MgAg$_{4}$Al$_{2}$ (space group No. 166) by r2SCAN+rVV10 (remark: doubtful: it includes the strain energy of another functional's geometry) => formation energy 0.0 eV/atom
BiNbO$_{4}$ (space group No. 36) by DFT (r2SCAN) => formation energy -2.3 eV/atom
Hf$_{2}$Zr$_{2}$S$_{3}$O$_{3}$ (space group No. 8) by MS-PBEl (remark: doubtful: it includes the strain energy of another functional's geometry) => formation energy -2.1 eV/atom
Mg$_{8}$AuAl$_{2}$ (space group No. 71) by DFT (PBEsol) => formation energy -0.1 eV/atom
Ti6CoNi2Pd3 (space group Cmmm) by WC (remark: doubtful: it includes the strain energy of another functional's geometry) => formation energy -0.5 eV/atom
VGa$_{4}$ (space group No. 229) by DFT (PBEsol) => formation energy -0.1 eV/atom
Co$_{7}$Cu$_{3}$ (space group No. 156) by PET-OMat-S (machine-learned potential) => formation energy 0.1 eV/atom
CaInGaF$_{6}$ (space group No. 149) by DFT (PBEsol) => formation energy -2.8 eV/atom
CaAg$_{2}$GaS$_{4}$ (space group No. 121) by hybrid DFT (HSE06) (remark: doubtful: it includes the strain energy of another functional's geometry) => formation energy -0.8 eV/atom
Ag$_{2}$GeS$_{3}$ (space group No. 9) by DFT (PBEsol) => formation energy -0.2 eV/atom [experimental value: Ag2GeS3 (Cmc21): formation enthalpy = -198 kJ/mol (298 K, EMF)]
TiPd7 (space group I4/mmm) by vdW-DF3-opt2 (remark: doubtful: it includes the strain energy of another functional's geometry) => formation energy -0.4 eV/atom
ordered Mg$_{0.5}$Zn$_{0.5}$S$_{0.75}$Se$_{0.25}$ (space group No. 38) by MACE-MPA-0 (machine-learned potential) => formation energy -1.1 eV/atom
ordered Ga$_{0.75}$Al$_{0.125}$In$_{0.125}$As$_{0.75}$Sb$_{0.25}$ (space group No. 6) by r2SCAN+D3(BJ) (remark: doubtful: it includes the strain energy of another functional's geometry) => formation energy -0.4 eV/atom
V4GaS8 (space group F-43m) by PET-OMat-S (machine-learned potential) => formation energy -0.9 eV/atom
CdBiAsO$_{5}$ (space group No. 2) by MACE-MPA-0 (machine-learned potential) => formation energy -1.5 eV/atom
Li8O2BrCl3 (space group Amm2) by MACE-MPA-0 (machine-learned potential) => formation energy -1.9 eV/atom
In$_{2}$Al$_{4}$Te$_{5}$Se (space group No. 8) by r2SCAN+D3(BJ) => formation energy -0.5 eV/atom
YSc4Al3N8 (space group R3m) by hybrid DFT (HSE06) (remark: doubtful: it includes the strain energy of another functional's geometry) => formation energy -1.6 eV/atom
Si$_{2}$OSe$_{3}$ (space group No. 12) by r2SCAN+D3(BJ) => formation energy -1.0 eV/atom
orthorhombic InS (space group No. 58) by DFT (r2SCAN) => formation energy -0.7 eV/atom [experimental value: formation enthalpy = -138.1 kJ/mol (298.15 K)]
HCoOCl (space group P63mc) by DFT (r2SCAN) => formation energy -1.1 eV/atom
BiScTe$_{3}$ (space group No. 160), 2D form, 1 layer by DFT (LDA) => formation energy -0.3 eV/atom
ordered In$_{0.6}$Ga$_{0.4}$As$_{0.4}$Sb$_{0.6}$ (space group No. 119) by SevenNet-0 (machine-learned potential) => formation energy -0.2 eV/atom
InGa$_{3}$Al$_{2}$Te$_{6}$ (space group No. 8) by r2SCAN+D3(BJ) => formation energy -0.4 eV/atom